| crystal | symmetry | method | result |
|---|---|---|---|
| WInMnO$_6$ | P4$_2$nm | hybrid DFT (HSE06) | theoretical E$_g$ (direct) 2.39 eV; theoretical band gap including spin-orbit coupling 2.34 eV |
| Yb2(CN2)3 | R-3c | DFT (r2SCAN) | ab-plane hole mass 3.0 m₀; hole effective mass along c 1.3 m₀ |